Simulation summary

ScNb5 (space group Cmmm) was studied in PBEsol, where its bulk modulus K equals 146 GPa. Within PBEsol, Hf2NbIrO8 (space group Cmm2) is found to have a bulk modulus K of 242 GPa. Within HISS, La$_2$NbAsO$_8$ (space group I$\bar{4}$m2) is found to have a bulk modulus K of 120 GPa. Within LDA, ordered InP$_{0.5}$Sb$_{0.5}$ (space group R3m) is found to have a bulk modulus K of 55 GPa. SrCd$_2$Bi$_2$ (space group P$\bar{3}$m1) was studied in HSE12s, where its bulk modulus K equals 36 GPa. MgInGa$_4$Se$_8$ (space group F$\bar{4}$3m) was studied in MACE-MPA-0 (machine-learned potential), where its bulk modulus K equals 58 GPa. Within rVV10, BaBi$_2$Se$_4$ (space group R$\bar{3}$m) is found to have a bulk modulus K of 39 GPa. Within PBEsol, Sn$_2$SiC$_3$ (space group Imm2) is found to have a bulk modulus K of 160 GPa. Ca2V2O7 (space group C2/m) was studied in PET-OMAD-S (machine-learned potential), where its bulk modulus K equals 75 GPa. GaBP2 (space group Cm) was studied in PET-MAD-S 1.6 (machine-learned potential), where its bulk modulus K equals 115 GPa. Ta$_3$Ru$_4$Cu (space group Pmmm) was studied in PBEsol, where its bulk modulus K equals 264 GPa. HfTi2V6Mn3 (space group Immm) was studied in PBEsol, where its bulk modulus K equals 191 GPa. Ti$_5$S$_4$ (space group I4/m) was studied in PET-OMat-S (machine-learned potential), where its bulk modulus K equals 98 GPa. Within PBEsol, Ag$_3$NbS$_3$Se (space group R3m) is found to have a bulk modulus K of 29 GPa. Within r2SCAN, MnGeF$_6$ (space group P$\bar{1}$) is found to have a bulk modulus K of 24 GPa. Pb$_2$CGe (space group R3m) was studied in PET-OMAD-S (machine-learned potential), where its bulk modulus K equals 54 GPa. Sn$_4$GeSe$_6$ (space group C2/m) was studied in PBEsol, where its bulk modulus K equals 46 GPa. Within PBEsol, Ta2HfC3 (space group Immm) is found to have a bulk modulus K of 313 GPa. Within PBEsol, ZrNiGe (space group P$\bar{6}$2m) is found to have a bulk modulus K of 165 GPa. Within SevenNet-l3i5+D3(BJ) (machine-learned potential), ordered Na$_{1.5}$Li$_{0.5}$Se (space group P$\bar{4}$m2) is found to have a bulk modulus K of 28 GPa. ordered Na$_2$AgBr$_{0.5}$Cl$_{2.5}$ (space group Cmmm) was studied in PBEsol, where its bulk modulus K equals 34 GPa. ordered Ba$_{0.5}$Ca$_{0.5}$AgP (space group P$\bar{3}$m1) was studied in PET-OMAD-S (machine-learned potential), where its bulk modulus K equals 61 GPa. LaCoBN (space group P4/nmm) was studied in PBEsol, where its bulk modulus K equals 178 GPa. Within PET-OMAD-S (machine-learned potential), Li$_2$HgSiSe$_4$ (space group I$\bar{4}$2m) is found to have a bulk modulus K of 36 GPa. Within PET-OMAD-S (machine-learned potential), ZrNi$_2$Si$_2$ (space group I4/mmm) is found to have a bulk modulus K of 167 GPa. Within PET-OMAD-S (machine-learned potential), ordered Rb$_{0.5}$Na$_{0.5}$Mg$_{0.25}$Zn$_{0.75}$P (space group Fmm2) is found to have a bulk modulus K of 25 GPa. ScTaAl$_4$ (space group F$\bar{4}$3m) was studied in PET-OMat-S (machine-learned potential), where its bulk modulus K equals 116 GPa. Within LDA, SnGe3S8 (space group C2) (remark: doubtful: it relaxed to a cell whose proportions differ from the given one's by over 8%) is found to have a bulk modulus K of 26 GPa. SrPdIn (space group C2/m) was studied in PET-OMat-S (machine-learned potential), where its bulk modulus K equals 41 GPa. Within r2SCAN, SeO$_2$ (selenious anhydride) (space group P2$_1$2$_1$2$_1$) is found to have a bulk modulus K of 20 GPa. CaAlSi (space group I41md) was studied in SevenNet-l3i5 (machine-learned potential), where its bulk modulus K equals 57 GPa. AlSbO4 (space group I-4) was studied in PBEsol, where its bulk modulus K equals 17 GPa.